Relaxed structures from a DFT study of CH3 adsorbed on Al-terminated Al3Ta(110) precovered with 3.6 N(CH3)2 per nm²

They can include metastable forms and reference structures, such as a clean host or a free molecule. Learned potentials proposed many of the starting structures, and made any amorphous part.

A slab (Al66C11H33N5Ta18), relaxed in rev-vdW-DF2 with the first 48 atoms held:
133
Lattice="10.8783 0 0 -2.7196 12.8247 0 0 0 25" pbc="T T F"
Al 1.36 2.138 6
Al 4.079 2.138 6
Al 6.799 2.138 6
Al 9.518 2.138 6
Al -1.36 6.412 6
Al 1.36 6.412 6
Al 4.079 6.412 6
Al 6.799 6.412 6
Al -1.36 10.687 6
Al 1.36 10.687 6
Al 4.079 10.687 6
Al 6.799 10.687 6
Al 0 0 7.36
Ta 2.72 0 7.36
Al 5.439 0 7.36
Ta 8.159 0 7.36
Ta 0 4.275 7.36
Al 2.72 4.275 7.36
Ta 5.439 4.275 7.36
Al 8.159 4.275 7.36
Al 0 8.55 7.36
Ta 2.72 8.55 7.36
Al 5.439 8.55 7.36
Ta 8.159 8.55 7.36
Al 1.36 2.138 8.72
Al 4.079 2.138 8.72
Al 6.799 2.138 8.72
Al 9.518 2.138 8.72
Al -1.36 6.412 8.72
Al 1.36 6.412 8.72
Al 4.079 6.412 8.72
Al 6.799 6.412 8.72
Al -1.36 10.687 8.72
Al 1.36 10.687 8.72
Al 4.079 10.687 8.72
Al 6.799 10.687 8.72
Ta 0 0 10.079
Al 2.72 0 10.079
Ta 5.439 0 10.079
Al 8.159 0 10.079
Al 0 4.275 10.079
Ta 2.72 4.275 10.079
Al 5.439 4.275 10.079
Ta 8.159 4.275 10.079
Ta 0 8.55 10.079
Al 2.72 8.55 10.079
Ta 5.439 8.55 10.079
Al 8.159 8.55 10.079
Al 6.806 2.141 11.441
Al 9.511 2.141 11.436
Al 1.365 2.152 11.438
Al 4.066 2.156 11.44
Al -1.361 6.413 11.379
Al 4.088 6.42 11.411
Al 6.786 6.418 11.423
Al -1.357 10.693 11.434
Al 1.369 10.69 11.437
Al 4.078 10.697 11.442
Al 6.812 10.695 11.44
Al 1.349 6.42 11.479
Ta 5.435 4.26 12.727
Ta 2.739 8.515 12.723
Ta 8.166 8.515 12.726
Ta 0.006 12.818 12.726
Ta -0.018 4.268 12.752
Ta 5.449 12.795 12.752
Al 8.14 4.268 12.902
Al 5.45 8.577 12.937
Al 0.008 0.011 12.965
Al 5.444 0.031 12.964
Al 2.708 4.353 12.956
Al 0.026 8.53 13.056
Al 9.501 6.388 13.968
Al 1.362 2.176 14.141
Al 9.518 2.167 14.144
Al 6.781 6.412 14.132
Al 4.109 6.457 14.115
Al -1.334 10.721 14.131
Al 1.364 10.719 14.13
Al 4.068 2.184 14.157
Al 6.819 2.189 14.179
Al 4.075 10.691 14.156
Al 6.841 10.672 14.174
Al 1.331 6.439 14.343
N 2.697 10.797 15.646
N 2.691 2.328 15.651
N 8.213 2.36 15.67
N 5.442 6.571 15.655
N 8.233 10.745 15.667
H 2.699 4.442 15.836
H 8.215 4.481 15.811
H 5.479 0.077 15.929
H 8.359 8.638 15.916
H 2.638 8.695 15.906
H 5.472 8.687 15.874
H 10.861 0.018 15.967
H 2.721 0.244 16.028
H 5.415 4.478 16.012
H 8.189 0.281 16.074
C 1.087 6.533 16.361
C 2.591 3.549 16.464
C 8.333 3.599 16.456
C 5.462 7.778 16.495
C 2.566 9.609 16.511
C 8.417 9.553 16.521
C 2.723 11.976 16.523
C 2.695 1.191 16.587
C 8.223 1.234 16.622
C 5.423 5.421 16.579
H 0.489 7.431 16.598
C 8.195 11.914 16.555
H 0.523 5.657 16.718
H 9.327 3.66 16.938
H 2.02 6.601 16.949
H 1.608 3.6 16.967
H -1.472 9.584 17.018
H 1.588 9.611 17.03
H 6.357 7.779 17.14
H 1.791 1.216 17.221
H 9.137 1.261 17.243
H 3.375 3.56 17.241
H 7.564 3.629 17.247
H 6.31 5.445 17.236
H 4.528 5.467 17.225
H 4.576 7.805 17.15
H -1.782 11.947 17.191
H 3.608 11.943 17.183
H 7.314 11.864 17.221
H 1.825 11.999 17.164
H 3.574 1.248 17.255
H 7.353 1.295 17.302
H 7.645 9.523 17.31
H 3.358 9.605 17.281

A slab (Al66C11H33N5Ta18), relaxed in rev-vdW-DF2 with the first 48 atoms held:
133
Lattice="10.8783 0 0 -2.7196 12.8247 0 0 0 25" pbc="T T F"
Al 1.36 2.138 6
Al 4.079 2.138 6
Al 6.799 2.138 6
Al 9.518 2.138 6
Al -1.36 6.412 6
Al 1.36 6.412 6
Al 4.079 6.412 6
Al 6.799 6.412 6
Al -1.36 10.687 6
Al 1.36 10.687 6
Al 4.079 10.687 6
Al 6.799 10.687 6
Al 0 0 7.36
Ta 2.72 0 7.36
Al 5.439 0 7.36
Ta 8.159 0 7.36
Ta 0 4.275 7.36
Al 2.72 4.275 7.36
Ta 5.439 4.275 7.36
Al 8.159 4.275 7.36
Al 0 8.55 7.36
Ta 2.72 8.55 7.36
Al 5.439 8.55 7.36
Ta 8.159 8.55 7.36
Al 1.36 2.138 8.72
Al 4.079 2.138 8.72
Al 6.799 2.138 8.72
Al 9.518 2.138 8.72
Al -1.36 6.412 8.72
Al 1.36 6.412 8.72
Al 4.079 6.412 8.72
Al 6.799 6.412 8.72
Al -1.36 10.687 8.72
Al 1.36 10.687 8.72
Al 4.079 10.687 8.72
Al 6.799 10.687 8.72
Ta 0 0 10.079
Al 2.72 0 10.079
Ta 5.439 0 10.079
Al 8.159 0 10.079
Al 0 4.275 10.079
Ta 2.72 4.275 10.079
Al 5.439 4.275 10.079
Ta 8.159 4.275 10.079
Ta 0 8.55 10.079
Al 2.72 8.55 10.079
Ta 5.439 8.55 10.079
Al 8.159 8.55 10.079
Al 6.807 2.141 11.441
Al 9.511 2.141 11.436
Al 1.365 2.152 11.438
Al 4.066 2.156 11.44
Al -1.361 6.413 11.379
Al 4.089 6.42 11.411
Al 6.787 6.418 11.423
Al -1.357 10.693 11.434
Al 1.37 10.691 11.437
Al 4.078 10.697 11.442
Al 6.812 10.695 11.44
Al 1.349 6.42 11.48
Ta 5.436 4.26 12.727
Ta 2.74 8.515 12.723
Ta 8.167 8.515 12.726
Ta 0.006 12.819 12.727
Ta -0.017 4.268 12.752
Ta 5.449 12.795 12.752
Al 8.14 4.268 12.903
Al 5.45 8.577 12.937
Al 0.009 0.011 12.966
Al 5.445 0.031 12.966
Al 2.709 4.352 12.956
Al 0.026 8.53 13.056
Al 9.502 6.388 13.968
Al 1.363 2.177 14.142
Al 9.52 2.166 14.144
Al 6.783 6.414 14.132
Al 4.11 6.456 14.114
Al -1.335 10.72 14.132
Al 1.362 10.719 14.13
Al 4.068 2.183 14.157
Al 6.82 2.189 14.179
Al 4.073 10.691 14.158
Al 6.84 10.672 14.174
Al 1.332 6.438 14.344
N 2.693 10.796 15.647
N 2.693 2.331 15.652
N 8.215 2.358 15.67
N 5.443 6.571 15.654
N 8.23 10.745 15.668
H 2.717 4.445 15.834
H 8.228 4.479 15.813
H 5.469 0.076 15.931
H 8.355 8.638 15.916
H 2.635 8.695 15.906
H 5.459 8.687 15.873
H 10.857 0.018 15.966
H 2.713 0.248 16.031
H 5.431 4.478 16.011
H 8.179 0.279 16.072
C 1.088 6.534 16.361
C 2.599 3.554 16.463
C 8.343 3.596 16.457
C 5.455 7.778 16.494
C 2.56 9.608 16.512
C 8.414 9.553 16.522
C 2.715 11.975 16.524
C 2.689 1.195 16.589
C 8.218 1.231 16.62
C 5.433 5.421 16.578
H 0.491 7.433 16.6
C 8.192 11.915 16.555
H 0.523 5.658 16.717
H 9.339 3.652 16.936
H 2.021 6.601 16.948
H 1.614 3.614 16.962
H -1.475 9.584 17.019
H 1.581 9.609 17.028
H 4.566 7.798 17.148
H 6.348 7.786 17.141
H 1.784 1.224 17.221
H 9.131 1.253 17.243
H 3.38 3.56 17.242
H 7.577 3.629 17.25
H 6.322 5.45 17.232
H 4.541 5.459 17.226
H -1.785 11.949 17.191
H 3.598 11.944 17.186
H 7.311 11.864 17.221
H 1.815 11.996 17.163
H 3.567 1.248 17.259
H 7.347 1.296 17.299
H 7.641 9.523 17.311
H 3.35 9.605 17.284

A slab (Al66C11H33N5Ta18), relaxed in rev-vdW-DF2 with the first 48 atoms held:
133
Lattice="10.8783 0 0 -2.7196 12.8247 0 0 0 25" pbc="T T F"
Al 1.36 2.138 6
Al 4.079 2.138 6
Al 6.799 2.138 6
Al 9.518 2.138 6
Al -1.36 6.412 6
Al 1.36 6.412 6
Al 4.079 6.412 6
Al 6.799 6.412 6
Al -1.36 10.687 6
Al 1.36 10.687 6
Al 4.079 10.687 6
Al 6.799 10.687 6
Al 0 0 7.36
Ta 2.72 0 7.36
Al 5.439 0 7.36
Ta 8.159 0 7.36
Ta 0 4.275 7.36
Al 2.72 4.275 7.36
Ta 5.439 4.275 7.36
Al 8.159 4.275 7.36
Al 0 8.55 7.36
Ta 2.72 8.55 7.36
Al 5.439 8.55 7.36
Ta 8.159 8.55 7.36
Al 1.36 2.138 8.72
Al 4.079 2.138 8.72
Al 6.799 2.138 8.72
Al 9.518 2.138 8.72
Al -1.36 6.412 8.72
Al 1.36 6.412 8.72
Al 4.079 6.412 8.72
Al 6.799 6.412 8.72
Al -1.36 10.687 8.72
Al 1.36 10.687 8.72
Al 4.079 10.687 8.72
Al 6.799 10.687 8.72
Ta 0 0 10.079
Al 2.72 0 10.079
Ta 5.439 0 10.079
Al 8.159 0 10.079
Al 0 4.275 10.079
Ta 2.72 4.275 10.079
Al 5.439 4.275 10.079
Ta 8.159 4.275 10.079
Ta 0 8.55 10.079
Al 2.72 8.55 10.079
Ta 5.439 8.55 10.079
Al 8.159 8.55 10.079
Al 1.366 2.145 11.432
Al 4.075 2.146 11.439
Al 6.814 2.15 11.444
Al 9.511 2.149 11.44
Al 1.36 6.414 11.378
Al 4.092 6.417 11.423
Al 6.789 6.421 11.411
Al -1.368 10.69 11.436
Al 1.358 10.694 11.436
Al 4.065 10.698 11.441
Al 6.8 10.694 11.44
Al -1.35 6.418 11.48
Ta 5.446 4.261 12.726
Ta 2.712 8.516 12.729
Ta 8.137 8.514 12.721
Ta -0.007 12.819 12.732
Ta 5.431 12.796 12.747
Ta 0.015 4.266 12.753
Al 2.739 4.276 12.896
Al 5.428 8.578 12.938
Al 5.431 0.024 12.975
Al 10.872 0.019 12.956
Al 8.169 4.344 12.962
Al -0.027 8.529 13.056
Al 1.373 6.391 13.968
Al 1.359 2.17 14.139
Al 9.511 2.171 14.149
Al 4.096 6.416 14.131
Al 6.769 6.453 14.114
Al -1.358 10.716 14.127
Al 1.334 10.724 14.131
Al 4.06 2.193 14.174
Al 6.808 2.181 14.161
Al 4.032 10.675 14.177
Al 6.802 10.691 14.156
Al -1.333 6.43 14.343
N 8.189 10.777 15.64
N 8.179 2.305 15.661
N 2.663 2.385 15.662
N 5.434 6.573 15.654
N 2.639 10.766 15.672
H 2.654 4.507 15.794
H 10.866 0.052 15.941
H 8.173 4.417 15.855
H 2.521 8.661 15.935
H 5.413 8.69 15.871
H 8.232 8.672 15.883
H 5.436 0.044 15.953
H 8.141 0.216 16.023
H 5.451 4.481 16.013
H 2.704 0.312 16.079
C 2.531 3.627 16.44
C -1.101 6.512 16.363
C 8.27 3.521 16.481
C 5.411 7.781 16.493
C 2.459 9.58 16.535
C 8.32 9.58 16.494
C 2.65 11.946 16.548
C 8.19 11.947 16.527
C 8.163 1.159 16.587
C 2.667 1.268 16.622
C 5.449 5.424 16.579
H -0.498 7.405 16.608
H -0.544 5.63 16.715
H 1.531 3.688 16.911
H 8.843 6.581 16.946
H 9.245 3.568 16.999
H -1.575 9.569 17.001
H 1.469 9.61 17.03
H 4.509 7.788 17.128
H -1.775 11.959 17.147
H 7.277 1.211 17.246
H 9.06 1.176 17.233
H 1.757 1.294 17.249
H 7.474 3.531 17.246
H 3.291 3.662 17.239
H 4.563 5.452 17.237
H 6.344 5.465 17.224
H 6.29 7.803 17.158
H 3.512 11.905 17.238
H 7.321 11.913 17.208
H 1.731 11.984 17.159
H 3.541 1.34 17.295
H 3.231 9.557 17.324
H 7.538 9.579 17.274
